{"formula": "trigonal FeNpO6Tl", "sg": "No. 163", "xc": "r2SCAN", "Fe–O nearest-neighbor distance [Å]": 2.02, "Np–O nearest-neighbor distance [Å]": 2.06, "Tl–O nearest-neighbor distance [Å]": 2.29}
{"formula": "hexagonal Al3Mg2Rh", "sg": "No. 194", "xc": "r2SCAN", "Rh–Al nearest-neighbor distance [Å]": 2.58, "Mg–Al nearest-neighbor distance [Å]": 3.00}
{"formula": "hexagonal BeH4KNa", "sg": "No. 173", "xc": "r2SCAN", "Be–H nearest-neighbor distance [Å]": 1.44, "Na–H nearest-neighbor distance [Å]": 2.20, "K–H nearest-neighbor distance [Å]": 2.72}
{"formula": "tetragonal CrMo14W", "sg": "No. 123", "xc": "r2SCAN", "Mo–Cr nearest-neighbor distance [Å]": 2.70, "nearest-neighbour Mo–Mo distance [Å]": 2.71, "W–Mo nearest-neighbor distance [Å]": 2.72}
{"formula": "tetragonal Ag2AuS4Sn", "sg": "No. 121", "xc": "r2SCAN", "Sn–S nearest-neighbor distance [Å]": 2.43, "Au–S nearest-neighbor distance [Å]": 2.48, "Ag–S nearest-neighbor distance [Å]": 2.52}
{"formula": "SrHfZrIr2", "sg": "I-4m2", "xc": "r2SCAN", "nearest-neighbour Ir–Ir distance [Å]": 2.65, "Hf–Ir nearest-neighbor distance [Å]": 2.70, "Zr–Ir nearest-neighbor distance [Å]": 2.70, "Sr–Ir nearest-neighbor distance [Å]": 3.46}
{"formula": "orthorhombic Ni5Pt6Ti", "sg": "No. 65", "xc": "r2SCAN", "Ni–Pt nearest-neighbor distance [Å]": 2.61, "Ti–Pt nearest-neighbor distance [Å]": 2.63}
{"formula": "MnTi5S10", "sg": "P-3m1", "xc": "r²SCAN+rVV10", "Ti–S nearest-neighbor distance [Å]": 2.39, "Mn–S nearest-neighbor distance [Å]": 2.50}
{"formula": "rhombohedral AcBrGeMg", "sg": "No. 166", "xc": "r²SCAN+rVV10", "Mg–Ge nearest-neighbor distance [Å]": 2.76, "Ac–Ge nearest-neighbor distance [Å]": 3.13, "Ac–Br nearest-neighbor distance [Å]": 3.21}
{"formula": "tetragonal Pd2RhTa", "sg": "No. 123", "xc": "r2SCAN", "nearest-neighbour Pd–Pd distance [Å]": 2.71, "Ta–Rh nearest-neighbor distance [Å]": 2.71}
{"formula": "hexagonal CoNa6Se4", "sg": "No. 186", "xc": "r2SCAN", "Co–Se nearest-neighbor distance [Å]": 2.44, "Na–Se nearest-neighbor distance [Å]": 2.85}
{"formula": "monoclinic NiSiSr", "sg": "No. 12", "xc": "r2SCAN", "Ni–Si nearest-neighbor distance [Å]": 2.22, "Sr–Ni nearest-neighbor distance [Å]": 2.97}
{"formula": "rhombohedral Bi3K3PuS8", "sg": "No. 166", "xc": "r²SCAN+rVV10", "Pu–S nearest-neighbor distance [Å]": 2.71, "Bi–S nearest-neighbor distance [Å]": 2.83, "K–S nearest-neighbor distance [Å]": 3.17}
{"formula": "ScHf3Ni4", "sg": "Pm", "xc": "r2SCAN", "nearest-neighbour Ni–Ni distance [Å]": 2.56, "Hf–Ni nearest-neighbor distance [Å]": 2.60, "Sc–Ni nearest-neighbor distance [Å]": 2.64}
{"formula": "Ta5CrRu4", "sg": "P4/mmm", "xc": "r2SCAN", "Ta–Cr nearest-neighbor distance [Å]": 2.64, "Ta–Ru nearest-neighbor distance [Å]": 2.65}
{"formula": "monoclinic F6Ge2Mn", "sg": "No. 15", "xc": "r²SCAN+U+rVV10", "Ge–F nearest-neighbor distance [Å]": 1.87, "Mn–F nearest-neighbor distance [Å]": 2.10}